1. amorphous Ga-Zn oxide (Ga:Zn = 1:1), defect-free: r²SCAN ΔSCF (remark: such values missed their lab check; a learned potential made the glass) change in the mean binding-energy difference O 1s less Ga 2p (relative to crystalline β-Ga2O3, mean over 8 quenched samples) -0.11 eV, change in the mean binding-energy difference O 1s less Ga 2p (relative to crystalline β-Ga2O3, lowest of 8 quenched samples) -0.22 eV, change in the mean binding-energy difference O 1s less Ga 2p (relative to crystalline β-Ga2O3, highest of 8 quenched samples) 0.00 eV, scatter (1σ) of the change in the mean binding-energy difference O 1s less Ga 2p (over 8 quenched samples) 0.06 eV, change in the mean binding-energy difference O 1s less Zn 2p (relative to crystalline ZnO, mean over 8 quenched samples) -0.17 eV, change in the mean binding-energy difference O 1s less Zn 2p (relative to crystalline ZnO, lowest of 8 quenched samples) -0.28 eV
2. the gas-phase dissociation LaCl3(CO) → LaCl3 + CO: B2GP-PLYP-D3(BJ)//ωB97X-D3(BJ) (remark: not checked against measurements) bond dissociation energy at 0 K 0.54 eV
3. the gas-phase ligand exchange SiBr4 + Ga(CH3)3 → SiBr3CH3 + Ga(CH3)2Br: transition-state theory with Eckart tunneling on ωB97M-V//ωB97X-D3(BJ) (remark: not checked against measurements) log10 of the reaction probability per collision (100 °C, high-pressure limit) -20.7, log10 of the reaction probability per collision (200 °C, high-pressure limit) -17.6, log10 of the reaction probability per collision (300 °C, high-pressure limit) -15.5, log10 of the reaction probability per collision (400 °C, high-pressure limit) -13.9
4. reaction hfac* → CHC(CF3)O* + CF3CO* on Ir(100), hfac: hexafluoroacetylacetonate: harmonic transition-state theory on optB88-vdW//rev-vdW-DF2 (remark: the same calculation in rev-vdW-DF2 missed its lab check on barriers) log10 of the forward rate constant in s⁻¹ (200 °C) 7.1, log10 of the forward rate constant in s⁻¹ (300 °C) 8.2, log10 of the forward rate constant in s⁻¹ (400 °C) 8.9, log10 of the backward rate constant in s⁻¹ (300 °C, per site at unit coverages) 2.3